Simulation summary

With r²SCAN+rVV10 shifted to the HSE06 gap, we obtain for AcSAt [R-3m] a refractive index at 589 nm (across c) of 2.31 and a refractive index at 589 nm (along c) of 2.28.